Compound; Symmetry; System; Functional; Remark; ¹⁷⁷Hf Fermi contact hyperfine interaction [MHz]; ¹⁷⁷Hf dipolar HFC A_dip (A∥ = A_iso + 2A_dip) [MHz]
monoclinic HfO2; No. 14; La(Hf)-Si(Hf) pair, charge 0, spin 1/2, about C1 symmetry, nucleus: Hf with 7 O at 2.01 to 2.33 Å, 2.11 Å from the atom with the most spin; PBEsol on HSE06 geometries; "a lower, rearranged state exists; the isotropic part lacks core polarization"; -10.6; 0.48